Computed values

crystal	case	method	remark	total energy of the corresponding bulk phase relative to the bulk m-phase (P21/c) [meV per cation]
a free-standing (001) film of 6 cation layers cut from polar orthorhombic (Pca21) HfO2	polar axis c, with 1 × (3 O replaced by 2 N) on each face per 26 Å² cell, faces named by its polarization as cut	r2SCAN+rVV10	not checked against measurements	44.8
a free-standing (101) film of 5 cation layers cut from tetragonal (P42/nmc) Hf0.5Zr0.5O2	indexed on a 3.6 × 3.6 × 5.2 Å cell, Hf and Zr in alternate planes, with 1 × (3 O replaced by 2 N) on each face per 45 Å² cell	PBEsol on r2SCAN+rVV10 geometries	not checked against measurements	106.6
a free-standing (111) film of 4 cation layers cut from cubic P-43m ZrO2	bare, held to its symmetry	LDA on r2SCAN+rVV10 geometries	not checked against measurements	65.1